Calculated properties

With LAK, we obtain for Al$_{2}$AsSb in R3m (remark: doubtful: it includes the strain energy of another functional's geometry) a formation energy of -0.36 eV/atom.
Calculations on BaNi$_{2}$Si in Pmmn with WC (remark: doubtful: it includes the strain energy of another functional's geometry) yield a formation energy of -0.50 eV/atom.
With GLLB-SC, we obtain for Ga$_{2}$Al$_{2}$Se$_{3}$S in P3m1 a calculated smallest direct gap of 2.508 eV.
Calculations on Ir$_{5}$Pt$_{3}$Ni$_{2}$ in Cm (Cm ordered phase, 52% dissimilar pairs) with GGA-PBEsol yield a density of states within about 0.2 eV of the Fermi level of 1.360 states/eV per atom, a spin polarisation near the Fermi level of -8.83 % and a largest spin moment on one atom of 0.294 μB.